First-principles data

When Y3La5 in Cmmm is calculated with r²SCAN, the elastic constant (C44) is 27.2 GPa, the elastic constant (C55) is 25.1 GPa and the elastic constant (C66) is 23.0 GPa.

We ran r²SCAN on Ca6TaO8 in Fm-3m and found that its elastic constant (C11) is 210 GPa, its elastic constant (C12) is 60.2 GPa and its elastic constant (C44) is 71.3 GPa.

When ZnAuPdMg in F-43m is calculated with r²SCAN, the elastic constant (C11) is 129 GPa, the elastic constant (C12) is 119 GPa and the elastic constant (C44) is 65.4 GPa.

When Ta2PdPt in Cmmm is calculated with r²SCAN, the elastic constant (C44) is 141 GPa, the elastic constant (C55) is 33.6 GPa and the elastic constant (C66) is 140 GPa.

When Ti3Pd4As4 in Pm is calculated with r²SCAN, the elastic constant (C11) is 170 GPa, the elastic constant (C12) is 105 GPa, the elastic constant (C13) is 96.2 GPa, the elastic constant (C22) is 196 GPa, the elastic constant (C23) is 123 GPa and the elastic constant (C33) is 248 GPa.

We ran r²SCAN on Au2Rh3Ca8 in Cmmm and found that its elastic constant (C11) is 69.1 GPa, its elastic constant (C12) is 20.9 GPa, its elastic constant (C13) is 44.5 GPa, its elastic constant (C22) is 83.8 GPa, its elastic constant (C23) is 21.6 GPa and its elastic constant (C33) is 69.6 GPa.

When BiLa6As2S3 in C2/m is calculated with r2SCAN+rVV10, the elastic constant (C11) is 164 GPa, the elastic constant (C12) is 26.2 GPa, the elastic constant (C13) is 28.6 GPa, the elastic constant (C22) is 128 GPa, the elastic constant (C23) is 69.5 GPa and the elastic constant (C33) is 122 GPa.

We ran r²SCAN on calcium metaborate in Pbcn and found that its elastic constant (C11) is 191 GPa, its elastic constant (C12) is 67.8 GPa, its elastic constant (C13) is 66.7 GPa, its elastic constant (C22) is 279 GPa, its elastic constant (C23) is 22.3 GPa and its elastic constant (C33) is 84.0 GPa.